| Compound | Case | Functional | Remark | Intrinsic-atomic-orbital (IAO) charge of O (ground state) [e] |
|---|---|---|---|---|
| amorphous SiO2 capped with amorphous HfO2 | O atom (bonded to 2 Si at 1.69 to 1.71 Å and 1 Hf at 2.40 Å; 3.3 Å from the defect's centre; 1.5 Å into the amorphous SiO2 from the interface) at interstitial O (charge -2; 1.4 Å into the amorphous SiO2 from the interface) in a stack | HSE06 | one small model of the interface; includes a wider rearrangement of the stack | -0.89 |